Simulation summary

PBEsol run on kesterite Cu2CdGeSe4 [I-4] finished: lowest ω_opt(Γ) (< 0 if imaginary) = 51.35 1/cm
SevenNet-l3i5 (machine-learned potential) run on Sr2AgMg [Amm2] finished: heat of formation = -0.17 eV per atom
rVV10+SOC run on NbSnS2Se2 [P-3m1] finished: electronic density of states near the Fermi level (within about 0.2 eV) = 0.413 states/eV per atom
PET-MAD-S 1.6 (machine-learned potential) run on Sr2Cu2HfSe5 [C2/m] finished: atomic volume = 23.5 Å³ per atom